Simulation summary

When Cl on O's site next to Ge on Al's site in α-Al2O3 (R-3c) (charge -2) is calculated with DFT-r2SCAN (remark: such values missed their lab check, which had only other elements), the initial-state shift in Al 2p core-electron binding energy (ΔCEBE) from its perfect-crystal value, for a single atom 2.4 Å from the defect center is -0.66 eV, the initial-state shift in Al 2p core-electron binding energy (ΔCEBE) from its perfect-crystal value, for a single atom 2.6 Å from the defect center is -0.95 eV, the initial-state shift in Al 2p core-electron binding energy (ΔCEBE) from its perfect-crystal value, for a single atom 3.2 Å from the defect center is -0.52 eV and the initial-state shift in Al 2p core-electron binding energy (ΔCEBE) from its perfect-crystal value, for a single atom 3.6 Å from the defect center is -1.01 eV.